TaPd₂ (#71), -0.75% [001] uniaxial strain | HISS (remark: doubtful: it relaxed to a cell whose proportions differ from the given one's by over 8%; without LO-TO splitting) | highest-frequency Γ mode without LO–TO splitting 221 cm⁻¹
Sr4SbTe2Cl (I4/mmm), +2.4% biaxial strain in the (100) plane | GGA-PBEsol (remark: without LO-TO splitting) | highest-frequency Γ mode without LO–TO splitting 147 cm⁻¹
Sc₉Hf₂Zr (#71), -0.75% [010] uniaxial strain | GGA-PBEsol (remark: without LO-TO splitting) | highest-frequency Γ mode without LO–TO splitting 209 cm⁻¹
Nb₅Ag (#65), uniaxial [100] strain of +3%, laterally clamped | MACE-MPA-0 (machine-learned potential) (remark: without LO-TO splitting) | highest-frequency Γ mode without LO–TO splitting 181 cm⁻¹